Computed values

| Crystal | Symmetry | Case | Theory | Seebeck coefficient with 10²⁰ holes per cm³ at 900 K from the bands alone [μV/K] | Conductivity mass with 10²⁰ holes per cm³ at 900 K [mₑ] | Complexity factor with 10²⁰ holes per cm³ at 900 K | Peak power factor with holes at 900 K for 10 fs [μW/(cm K²)] | Peak power factor with holes at 900 K for 10 fs along the best axis [μW/(cm K²)] | Ratio of the best axis's peak power factor with holes at 900 K to the worst axis's at that doping |
|---|---|---|---|---|---|---|---|---|---|
| CdBe2Se3 (cadmium beryllium selenide) | Fdd2 | temperature: 900, bands: hse06, doping: 20 | Boltzmann transport at a constant relaxation time (r2SCAN's bands fitted to HSE06's, with spin-orbit coupling) | 268 | 1.05 | 1.3 | 26.4 | 35.4 | 2.7 |